Computed values

Compound  Space group  Functional  Formation energy per atom [eV/atom]
CaHgO2  R-3m  PBE0  -1.79
monoclinic lithium stannate  C2/c  r²SCAN  -2.06